Simulation summary

Crystal & Space group & Method & Theoretical smallest direct gap [eV] \\
\hline
tetragonal NaO$_6$ScTi$_2$ & P4/mmm & HSE06 hybrid DFT & 3.422 \\